a-SiC:H (42 at.% H, Si<sub>40</sub>C<sub>44</sub>H<sub>60</sub>), reaction Si-CH3 + NH3 → Si-NH2 + CH4 of one molecule with one Si-CH3 bond, at one 1.85 Å bond picked for a low transition state, with the attacked Si bonded to 4 C, and the leaving C to 3 H and 1 Si at angles of 105°, 111° and 116° to the bond, at the transition state; r2SCAN+rVV10 (remark: the glass is a bond-switching model); Bader charge of the attacked Si: 2.76 e; Bader charge of the leaving C: -0.41 e; Bader charge of the molecule's N: -1.49 e; Bader charge of the transferred H: 0.49 e
silicon-rich hydrogenated amorphous silicon nitride (SiN:H) with 13% H (modelled as Si52N56H16), reaction Si-N + H2 → Si-H + H-N of one molecule with one Si-N bond, at one 1.75 Å bond picked as typical, with the attacked Si bonded to 4 N, and the leaving N to 3 Si at angles of 125° and 127° to the bond, with the molecule beside it, before it reacts; r2SCAN+rVV10 (remark: the glass is a bond-switching model); Bader charge of the attacked Si: 3.10 e; Bader charge of the leaving N: -2.33 e; Bader charge of the molecule's attacking H: 0.00 e; Bader charge of the transferred H: -0.01 e
x = 1.75 composition of a-SiOₓ modeled by Si<sub>40</sub>O<sub>70</sub>, reaction Si-O + NH3 → Si-NH2 + H-O of one molecule with one Si-O bond, at one 1.63 Å bond picked as typical, with the attacked Si bonded to 3 O and 1 Si, and the leaving O to 2 Si at an angle of 147° to the bond, at the transition state; r2SCAN+rVV10 (remark: the glass is a bond-switching model; the attacked bond doesn't fully break); Bader charge of the attacked Si: 2.44 e; Bader charge of the leaving O: -1.50 e; Bader charge of the molecule's N: -1.56 e; Bader charge of the transferred H: 0.59 e
hydrogenated amorphous silicon, with 10% H (modelled as H12Si108), reaction Si-H + HF → Si-F + H2 of one molecule with one Si-H bond, at one 1.49 Å bond picked for a low transition state, with the attacked Si bonded to H at 1.49, H at 1.49, Si at 2.30 and Si at 2.30 Å, and the leaving H to Si at 1.49 Å, the 2nd of 2 such, at the transition state; r2SCAN+rVV10 (remark: a learned potential made the glass; other bonds change too; the highest of 2 saddles); Bader charge of the attacked Si: 0.65 e; Bader charge of the leaving H: -0.47 e; Bader charge of the molecule's F: -0.82 e; Bader charge of the transferred H: 0.41 e